DFT results

Compound, Case, Theory, Remark, "Lowest non-acoustic phonon frequency at the gamma point (24-atom cell, LO-TO splitting omitted) [cm-1]", "Highest Γ-point optical phonon frequency (24-atom cell, without LO-TO splitting) [cm-1]"
rutile TiO2 supercell (8 formula units) with 3 Zr substituting for Ti, "one SQS realization, zero-stress geometry, s.g. Cm", GGA-PBEsol, not checked against measurements, 55, 799